First-principles data

Compound & Space group & System & Method & Remark & Result \\
\hline
a Si dangling bond (backed by three O) near the interface of SiO2 on Si0.75Ge0.25(110) strained to Si & - & 4.3 Å into the amorphous SiO2 from interface 2, total charge 0, reaction: Si-F + H2O → Si-OH + HF & HISS & one path at one site in one model; not checked against measurements & initial state (IS) energy with the noninteracting neutral passivated defect and H$_{2}$O gas molecule as the reference 0.32 eV; TS energy vs. isolated neutral passivated site + H$_{2}$O(g) 1.71 eV; product-state energy referenced to the isolated neutral passivated defect and gaseous H$_{2}$O 0.87 eV \\
the gas-phase silylation Sc(Me-amd)Cp2 + Si2H6 → Sc(SiH3)Cp2 + SiH3N(C(CH3)(NCH3))(CH3) & - & Me-amd: N,N'-dimethylacetamidinate & ωB97X-D3(BJ) & - & d(Sc-N) for the reacting bond of reactant 1 2.18 angstrom; MBO(Sc–N) for the reacting bond in the first reactant 1.16; Hirshfeld atomic charge on scandium in reactant 1 0.42 e; Si-Si bond length (reacting bond, second reactant) 2.33 angstrom; Si-Si Mayer bond order (reacting bond, second reactant) 0.95; Hirshfeld charge q(Si) at the reaction centre of the second reactant 0.2 e \\
amorphous Ga-Zn-O with Ga:Zn = 1:1 & - & O atom (neighbours Ga at 1.84 Å (which has 4 O), Ga at 1.86 Å (4 O), Ga at 1.94 Å (3 O); 3.18 Å from the defect) at an O vacancy (charge 0; the missing O was bonded to 2 Ga and 1 Zn; nearest metals Zn at 1.6 Å, Ga at 1.6 Å, Ga at 2.7 Å, Zn at 3.7 Å and Ga at 3.7 Å), broadened by 1 eV, energy scale aligned to the experimental peak of ZnO & r2SCAN with half a core hole & such values missed their lab check; a learned potential made the glass & O K-edge onset energy (σ = 0.25 Mb) 532.85 eV; centre of gravity of the oxygen K-edge X-ray absorption spectrum over 528–548 eV 539.46 eV; O K-edge NEXAFS peak position (1st of 2) 537.8 eV; O K-edge XAS peak position (peak 2 of 2) 545.2 eV \\
insertion reaction Si(CH$_{3}$)$_{4}$ + SiHCl → CH$_{3}$SiHClSi(CH$_{3}$)$_{2}$CH$_{3}$ in the gas phase & - & - & ωB97M-V//ωB97X-D3(BJ) & - & enthalpy of reaction at 298 K -178.3 kJ/mol; Δ$_{r}$G(100 °C, 1 bar) -125.0 kJ/mol; Δ$_{r}$G(200 °C, 1 bar) -109.8 kJ/mol; Δ$_{r}$G(300 °C, 1 bar) -94.6 kJ/mol; Δ$_{r}$G(400 °C, 1 bar) -79.5 kJ/mol \\
a single Fe adatom on Rh(100) & - & - & PBEsol & the same calculation in r2SCAN+rVV10 missed its lab check on metal adatoms & energy of adsorption from the free atom (negative for stable adsorption) -5.314 eV \\
H-covered Ge(110) with one adatom bound to each topmost Ge & - & etch step (*Ge)(*GeH)GeCl2 + HCl(g) → (*GeH)GeCl3 + *GeH (HCl breaking the Ge-Ge back bond; once the site has reacted with 1 HCl), 1.36 nm² slab model & r2SCAN+rVV10 & its k-points omit Γ, so the gap may be too wide & E$_{HOMO}$ − E$_{vac}$ of the slab before reaction -5.36 eV; lowest unoccupied level of the slab relative to the vacuum level before reaction -3.64 eV \\
adsorbate-free Ta (110) facet & - & Si atom (bonded to N and 3 C) of intact adsorbed SiMe3(NMe2), 0.81 nm⁻² coverage & r2SCAN+rVV10 & - & bond length d(Si-N) 1.83 angstrom; min. Si-C bond distance 1.86 angstrom; longest Si–C bond 1.87 angstrom; height above the topmost non-hydrogen atom of the adsorbate-free surface 3.7 angstrom \\
amorphous InGaZnO4 & - & reaction In-O + HF → In-F + H-O of one molecule with one In-O bond, mean over 3 typical bonds & rev-vdW-DF2 on r2SCAN+rVV10 geometries & the same calculation in r2SCAN+rVV10 missed its lab check on reaction energies; a learned potential made the glass; the search is unsure in glasses with a metal; at some sites the attacked bond doesn't fully break & reaction energy ΔE referenced to the isolated molecule and the bare glass, negative if favorable 0.16 eV \\
amorphous phosphosilicate with a 1:8 phosphorus-to-silicon atom ratio (represented by Si$_{32}$P$_{4}$O$_{74}$) & - & reaction Si-O + H2S → Si-SH + H-O of one molecule with one Si-O bond, one scissile bond of 1.62 Å selected for a low-lying transition state, with 4 O around the target Si and 2 Si around the leaving O, whose other bond is at 132° to it & r2SCAN on r2SCAN+rVV10 geometries & not checked against measurements; the glass is a bond-switching model & encounter complex energy relative to the infinitely separated molecule and glass 0.13 eV \\
shorted wurtzite-Al$_{0.67}$Sc$_{0.33}$N (0001) capacitor with Pt(111) as the lower and W(110) as the upper electrode & - & 8 cation planes thick, ordered alloy with zigzag chains of the rarer cation, fcc Pt and bcc W strained to fit the film, abrupt single-domain model, polarized away from the top interface & RPBE on r2SCAN+rVV10 geometries & not checked against measurements; an electrode reconstructed & out-of-plane electric field E$_{film}$ (negative if opposed to the polarization P) 6.4 MV/cm \\
amorphous In-Ga-Zn-O (In:Ga:Zn = 5:1:3) & - & O atom (bonded to 3 In and 1 Zn; to 4 In without the defect; 3.66 Å from the defect) at interstitial H (charge +1; as a hydroxyl; nearest metals Zn at 2.6 Å, In at 2.6 Å, In at 2.7 Å, In at 2.7 Å and In at 2.8 Å) & HSE06 on r2SCAN geometries & such values missed their lab check; a learned potential made the glass; the sign means little, as η is near 1 & ¹⁷O quadrupole coupling constant (C_Q) 2.83 MHz \\
amorphous In-Zn-O with In:Zn = 1:3 & - & O atom (neighbours Zn at 2.06 Å (which has 3 O), In at 2.12 Å (5 O), In at 2.17 Å (5 O), In at 2.33 Å (6 O); 2.72 Å from the defect) at an O vacancy (charge 0; the missing O was bonded to 1 In and 3 Zn; nearest metals Zn at 1.6 Å, Zn at 1.8 Å, Zn at 1.8 Å, In at 2.6 Å and Zn at 3.1 Å) & HSE06 ΔSCF on r2SCAN geometries & not checked against measurements; a learned potential made the glass & ΔBE(O 1s) relative to the O mean in the defect-free film -0.12 eV \\
single-layer NbOI$_{2}$ with the NbOI$_{2}$ structure & - & ε$_{biaxial}$ = -1%, optimised from a polar initial guess & PBEsol with spin-orbit coupling & not checked against measurements; it has no polar well & absolute Γ-point VBM position (referenced to the vacuum above) -5.124 eV; CBM energy at the Γ point referenced to the top-surface vacuum level -4.535 eV \\
substitutional C on the Si site with added F near the SiO$_{2}$/4H-SiC{0001} interface & - & depth 3.2 Å in the 4H-SiC, SiO$_{2}$ on Si-face (0001), interface 1 & HSE06 & one site in one model; includes a wider rearrangement of the stack; its depth differs with its charge; this method missed its lab check & (+3/+1) charge transition level above the VBM of 4H-SiC 0.46 eV \\
a CuInP2S6-type monolayer of CuGaP2S6 & - & in a form with no polar shift, on its own relaxed lattice & LDA & not checked against measurements & ΔE relative to the polar state 142.01 meV per 10-atom cell \\
ZrB2 & P6/mmm & AlB2-type structure, in tension along [10-10], other stresses relaxed & RPBE & - & true axial stress σ$_{t}$ under 10.9% tensile strain 30.0 GPa; true axial stress σ$_{t}$ under 12.5% tensile strain 29.6 GPa; true axial stress σ$_{t}$ under 15% tensile strain 27.8 GPa \\
hydroxylated α-cristobalite SiO$_{2}$(101) (single silanols, 4.9 OH/nm²) & - & Ga atom (bonded to 3 Br, and to O of the surface) of intact adsorbed GaBr3, 0.61 nm⁻² coverage & PBEsol ΔSCF on r2SCAN+rVV10 geometries & its lab check passed, but had no case like this; its calibration, in a metal, may not carry over & Ga 2p3/2 core-level binding energy (CLBE, from the surface's pre-adsorption vacuum level, aligned to one measured peak) 1124.15 eV \\
hydroxylated monoclinic-phase HfO$_{2}$ ($\bar{1}$11) bearing 2.3/nm² terminal OH and 2.3/nm² bridging OH & - & ordered monolayer of the silanetriol C12H28O3Si (O-H* + R-Si(OH)3 → O-Si(OH)2R* + H2O, R = dodecyl), molecular coverage 2.29 nm⁻², 1 per periodic cell & rev-vdW-DF2 & this kind of calculation missed its lab check; such changes were mostly too negative; the silanes aren't cross-linked; protons moved, so the layer isn't quite the equation's product; includes a rearrangement of the surface & Φ$_{coated}$ − Φ$_{uncoated}$ (step in E$_{vac}$ at zero band bending) -1.33 eV \\
4H-SiC & P6$_{3}$mc, No. 186 & V$_\text{C}$-Sc$_\text{Si}$ pair, 4H polytype, charge -2, spin 1/2, on the hexagonal site of C and the quasi-cubic site of Si, about Cs symmetry, nucleus: Si with 4 C at 1.85 to 1.89 Å, 5.25 Å from the atom with the most spin, mean of 2 alike & HSE06 & the isotropic part lacks core polarization & Si-29 contact hyperfine constant -10.0 MHz; anisotropic HF interaction constant b for ²⁹Si (defined by A∥ = a + 2b) -1.06 MHz \\
amorphous HfO2 on amorphous InGaZn4O7 & - & Hf atom (bonded to 7 O at 2.00 to 2.31 Å; 2.4 Å from the defect's centre; 1.4 Å into the amorphous HfO2 from the interface) at an O vacancy with added 2 H (charge +4; 0.5 Å into the amorphous InGaZn4O7 from the interface) in a stack & PBEsol ΔSCF on HSE06 geometries & atoms' shifts narrowly missed their lab check; one small model of the interface; includes a wider rearrangement of the stack; an unsure alignment; atoms move off their sites; the passivant doesn't stay bonded at the defect; the defect has rebonded away from its first site; the frozen core made Hf's shifts 21% too large in test molecules & Hf 4f BE shift vs. the same atom without the defect 0.55 eV; ΔE$_{B}$^initial(Hf 4f) vs. the same atom without the defect 0.62 eV; final-state relaxation contribution to the Hf 4f BE shift vs. the same atom with no defect -0.07 eV \\
O vacancy with added F near the interface of orthorhombic Hf$_{0.5}$Zr$_{0.5}$O$_{2}$(100) on amorphous Al$_{2}$O$_{3}$ & - & 0.7 Å into the a-Al$_{2}$O$_{3}$ from interface 1 & HSE06 & one site in one model; a lower structure may be missing; not checked against measurements & binding energy (positive if bound) relative to interstitial F 4.5 Å into the amorphous Al2O3 (Fermi level at the VBM of orthorhombic Hf0.5Zr0.5O2) 2.65 eV; binding energy (positive if bound) relative to interstitial F 4.5 Å into the amorphous Al2O3 (Fermi level at mid-gap of orthorhombic Hf0.5Zr0.5O2) 2.65 eV \\
amorphous In-Ga-Zn-O (In:Ga:Zn = 2:1:3) & - & O atom (bonded to 2 In and 1 Ga; 2.63 Å from the defect) at an O vacancy holding one H (charge +1; as H on metal; the missing O was bonded to 3 In and 1 Zn; nearest metals In at 2.0 Å, Zn at 2.3 Å, In at 2.4 Å, In at 2.5 Å and Zn at 2.8 Å) & LAK on r2SCAN geometries & such values missed their lab check; a learned potential made the glass & ¹⁷O quadrupole coupling constant (C_Q) 4.17 MHz \\
amorphous Ru48Al12C40 & - & melt-quenched & r2SCAN on PBEsol geometries & some light atoms bonded to each other; a learned potential made the glass & DOS at the Fermi level 0.43 states/(eV atom) \\
gas-phase dissociation LaCp2(SiH3) → LaCp(SiH3) + Cp & - & - & B2GP-PLYP-D3(BJ)//ωB97X-D3(BJ) & not checked against measurements & 0 K bond dissociation energy 4.64 eV \\